DFT results

Calculations on the neutral Cl self-interstitial in RbCdInCl6 (P312, No. 149) (27-atom cell, from the pure elements) with DFT-HSE06 yield a formation enthalpy of 1.03 eV.
With BLYP+D3(BJ), we obtain for a neutral Te vacancy (site 2 of 2) in Mg2Cd2SeTe3 (Pmm2, No. 25) (32-atom cell, from the pure elements) (remark: doubtful: it includes the strain energy of another functional's geometry) a formation enthalpy of 2.84 eV.
With PET-OMAD-S (machine-learned potential), we obtain for the neutral Nb self-interstitial in KBa3Nb4O12 (P4/mmm, No. 123) (40-atom cell, from the pure elements) a formation enthalpy of 6.35 eV.
Calculations on a neutral Ti antisite on the W site in HfTiWGe6 (P2, No. 3) (36-atom cell, from the pure elements) with r2SCAN+SOC (remark: doubtful: it includes the strain energy of another functional's geometry) yield a formation enthalpy of -1.65 eV.
Calculations on neutral N at an interstitial site in Ca4MgSn3 (C2/c, No. 15) (32-atom cell, from the pure elements) with OFR2 (remark: doubtful: it includes the strain energy of another functional's geometry) yield a formation enthalpy of -0.25 eV.
Calculations on a neutral Ni vacancy in Sr4NiO6 (R-3c) (44-atom cell, from the pure elements) with r2SCAN+rVV10 yield a formation enthalpy of 7.07 eV.
With DFT-PBEsol, we obtain for a neutral Ni vacancy in Ba4Ni (Fdd2, No. 43) (30-atom cell, Ni-rich) a formation enthalpy of -0.04 eV.
Calculations on a neutral Co antisite on the Al site in Mn3Co4Al (I4/mmm, No. 139) (32-atom cell, from the pure elements) with SevenNet-0 (machine-learned potential) (remark: doubtful: it relaxed to a cell whose proportions differ from the given one's by over 8%) yield a formation enthalpy of 1.69 eV.
Calculations on a neutral S interstitial in Sc8C3NS3 (R-3m) (30-atom cell, from the pure elements) with DFT-HSE06 (remark: doubtful: it includes the strain energy of another functional's geometry) yield a formation enthalpy of -4.38 eV.
With DFT-PBEsol, we obtain for the neutral Sb self-interstitial in NpSbSe (P4/nmm, No. 129) (24-atom cell, from the pure elements) a formation enthalpy of 3.32 eV.
With mBEEF, we obtain for a neutral Ag vacancy (site 1 of 2) in Y4AuAg3 (P4/mmm, No. 123) (32-atom cell, from the pure elements) (remark: doubtful: it includes the strain energy of another functional's geometry) a formation enthalpy of 1.58 eV.
With DFT-PBEsol, we obtain for a neutral Sb vacancy (next to 3 Cu) in Ba2PtCuSb2 (P-6m2, No. 187) (24-atom cell, from the pure elements) (remark: doubtful) a formation enthalpy of 2.91 eV.